Ga-Zn-O in the amorphous phase (Ga:Zn at. ratio 5:1), H atom (neighbours Ga at 1.56 Å (which has 3 O), Zn at 1.98 Å (4 O), Zn at 2.03 Å (4 O); nearest O at 2.36 and 2.45 Å) at an O vacancy holding one H (charge 0; as H on metal; the missing O was bonded to 2 Ga and 2 Zn; nearest metals Zn at 1.8 Å, Ga at 1.9 Å, Zn at 2.2 Å, Ga at 2.3 Å and Ga at 3.2 Å)
functional: LAK on r²SCAN geometries
remark: a learned potential made the glass; this form is never the stable one in HSE06
s-orbital spin population in the atom's PAW sphere: 0.003 electrons

TiSrO₃ (Pm3̄m), cubic perovskite structure, in tension along [110], other stresses relaxed
functional: DFT-r2SCAN
remark: in r2SCAN the structure is unstable, or nearly so, even before it's strained; run without spin, though a magnetic state lies lower at the highest stress
ε_trans along [001] at ε_axial = +15%: -2.9 %
ε_trans along [001] at ε_axial = +17.5%: -3.2 %
ε_trans along [001] at ε_axial = +20%: -3.5 %
ε_trans along [001] at ε_axial = +22.5%: -3.8 %
ε_trans along [001] at ε_axial = +25%: -4.0 %
ε_trans along [001] at ε_axial = +27.5%: -4.1 %